DFT results

PBE gives Li₅Al₂Cr₃O₁₀ (space group P1̄) a calculated density of 3.89 g/cm3, an energy relative to the most stable decomposition products of 14 meV/atom and a cohesive energy of 5.24 eV per atom.

r2SCAN predicts that Fe₃C (triiron carbide) (space group P6₃22) has a calculated density of 7.33 g/cm3, an energy relative to the most stable decomposition products of 149 meV/atom, a cohesive energy of 5.25 eV per atom and a density of states at the Fermi level of 0.57 per eV per atom. Measurements on Fe3C (cementite, Pnma) find a density of 7.694 g/cm³.